Within r2SCAN+rVV10, Tl$_4$H$_4$TeSe$_3$ (P1) (remark: doubtful: it includes the strain energy of another functional's geometry) is found to have a heat of formation of -0.11 eV/atom.